DFT results

crystal; space group; method; result
La₃Ir₂Ga₃; Cmcm, orthorhombic; r²SCAN; average volume per atom 23.0 Å³ per atom
(110)-oriented FeCo₂ surface; P4/mmm, tetragonal; RPBE; DFT (RPBE) adsorption energy for H* -0.46 eV
(100)-oriented Ti₄Al surface; Imma, orthorhombic; PBEsol; surface energy 2.07 J/m^2
LaSbS3; P21/c; r2SCAN+rVV10; "ρ 4.61 g/cm3; E_hull (compound itself excluded from the hull) 36 meV per atom; cohesive energy of the solid 4.64 eV/atom"